Simulation summary

RPBE//rev-vdW-DF2 gives the reaction RuO4(g) + 8/3 NH3(g) → Ru(s) + 4/3 N2(g) + 4 H2O(g) (remark: this method missed its lab check, putting depositions too far uphill) an electronic reaction energy of -3.83 eV, a reaction free energy with each gas at 1 bar (200 °C) of -5.14 eV, a reaction free energy with each gas at 1 bar (300 °C) of -5.40 eV and a reaction free energy with each gas at 1 bar (400 °C) of -5.65 eV.

optB88-vdW//rev-vdW-DF2 gives the reaction Ni(iPr-amd)2(g) + Si2H6(g) → NiSi2(s) + 2 CH3CH(CH3)NC(CH3)NC(CH3)CH3(g) + 4 H2(g) (iPr-amd: N,N'-diisopropylacetamidinate) (remark: this method missed its lab check, putting depositions too far uphill) an electronic reaction energy of -0.37 eV, a reaction free energy with each gas at 1 bar (200 °C) of -3.38 eV, a reaction free energy with each gas at 1 bar (300 °C) of -3.92 eV and a reaction free energy with each gas at 1 bar (400 °C) of -4.46 eV.

optB88-vdW//rev-vdW-DF2 gives the reaction Rh(acac)3(g) + 15/2 H2(g) → Rh(s) + 6 CO(g) + 9 CH4(g) (acac: acetylacetonate) (remark: this method missed its lab check, putting depositions too far uphill) an electronic reaction energy of -0.34 eV, a reaction free energy with each gas at 1 bar (200 °C) of -5.47 eV, a reaction free energy with each gas at 1 bar (300 °C) of -6.61 eV and a reaction free energy with each gas at 1 bar (400 °C) of -7.70 eV.

r2SCAN+rVV10//rev-vdW-DF2 gives the reaction MoOCl3(g) + NH3(g) → Mo(s) + 1/2 N2(g) + 1/2 O2(g) + 3 HCl(g) (remark: this method missed its lab check, putting depositions too far uphill) an electronic reaction energy of 3.95 eV, a reaction free energy with each gas at 1 bar (200 °C) of 2.59 eV, a reaction free energy with each gas at 1 bar (300 °C) of 2.37 eV and a reaction free energy with each gas at 1 bar (400 °C) of 2.15 eV.

optB88-vdW//rev-vdW-DF2 gives the reaction Co(iPr-amd)2(g) + 3/2 Al(CH3)2Cl(g) → CoAl(s) + 1/2 AlCl3(g) + 17/6 CH3CHCH2(g) + 2 CH3CN(g) + 2 HCN(g) + 9/2 CH4(g) (iPr-amd: N,N'-diisopropylacetamidinate) (remark: this method missed its lab check, putting depositions too far uphill) an electronic reaction energy of 3.08 eV, a reaction free energy with each gas at 1 bar (200 °C) of -4.41 eV, a reaction free energy with each gas at 1 bar (300 °C) of -5.81 eV and a reaction free energy with each gas at 1 bar (400 °C) of -7.19 eV.

RPBE//rev-vdW-DF2 predicts that the reaction 1/2 [NiCl2]2(g) + 1/3 SiH3CH3(g) → Ni(s) + 1/3 SiCl3CH3(g) + HCl(g) (remark: this method missed its lab check, putting depositions too far uphill) has an electronic reaction energy of -1.39 eV, a reaction free energy with each gas at 1 bar (200 °C) of -1.50 eV, a reaction free energy with each gas at 1 bar (300 °C) of -1.52 eV and a reaction free energy with each gas at 1 bar (400 °C) of -1.54 eV.

RPBE//rev-vdW-DF2 gives the reaction 4 Al(CH3CH(CH2)CH3)3(g) + 1/2 [RhCl3]2(g) → RhAl(s) + 3 Al(CH3CH(CH2)CH3)2Cl(g) + 6 CH3C(CH2)CH3(g) + 3 H2(g) (remark: this method missed its lab check, putting depositions too far uphill) an electronic reaction energy of -4.53 eV, a reaction free energy with each gas at 1 bar (200 °C) of -10.70 eV, a reaction free energy with each gas at 1 bar (300 °C) of -11.81 eV and a reaction free energy with each gas at 1 bar (400 °C) of -12.92 eV.

r2SCAN+rVV10//rev-vdW-DF2 predicts that the reaction IrH(PF3)4(g) + 23/3 NH3(g) → Ir(s) + 23/6 N2(g) + 4 PH3(g) + 12 HF(g) (remark: this method missed its lab check, putting depositions too far uphill) has an electronic reaction energy of 16.25 eV, a reaction free energy with each gas at 1 bar (200 °C) of 6.85 eV, a reaction free energy with each gas at 1 bar (300 °C) of 5.23 eV and a reaction free energy with each gas at 1 bar (400 °C) of 3.60 eV.

RPBE//rev-vdW-DF2 gives the reaction 3/2 [NiCl2]2(g) + SiCl4(g) + 5 H2(g) → Ni3Si(s) + 10 HCl(g) (remark: this method missed its lab check, putting depositions too far uphill) an electronic reaction energy of -0.85 eV, a reaction free energy with each gas at 1 bar (200 °C) of -2.19 eV, a reaction free energy with each gas at 1 bar (300 °C) of -2.47 eV and a reaction free energy with each gas at 1 bar (400 °C) of -2.75 eV.

rev-vdW-DF2 gives the reaction Ni(PF3)4(g) + 1/3 Si3H8(g) → NiSi(s) + 4 PF3(g) + 4/3 H2(g) (remark: this method missed its lab check, putting depositions too far uphill) an electronic reaction energy of 0.65 eV, a reaction free energy with each gas at 1 bar (200 °C) of -2.34 eV, a reaction free energy with each gas at 1 bar (300 °C) of -2.90 eV and a reaction free energy with each gas at 1 bar (400 °C) of -3.44 eV.

RPBE//rev-vdW-DF2 gives the reaction Pt(acac)2(g) + 2 SiH3Cl(g) → PtSi(s) + 2 CH3C(O)CHCCH2(g) + SiCl2(g) + 2 H2(g) + 2 H2O(g) (acac: acetylacetonate) (remark: this method missed its lab check, putting depositions too far uphill) an electronic reaction energy of 1.75 eV, a reaction free energy with each gas at 1 bar (200 °C) of -1.58 eV, a reaction free energy with each gas at 1 bar (300 °C) of -2.23 eV and a reaction free energy with each gas at 1 bar (400 °C) of -2.87 eV.

RPBE//rev-vdW-DF2 predicts that the reaction NbCp(CO)4(g) + 4 SiH3Cl(g) → NbSi2(s) + 5/3 CH3CCH(g) + 2 SiCl2(g) + 4 CO(g) + 31/6 H2(g) (remark: this method missed its lab check, putting depositions too far uphill) has an electronic reaction energy of 6.20 eV, a reaction free energy with each gas at 1 bar (200 °C) of 0.62 eV, a reaction free energy with each gas at 1 bar (300 °C) of -0.44 eV and a reaction free energy with each gas at 1 bar (400 °C) of -1.50 eV.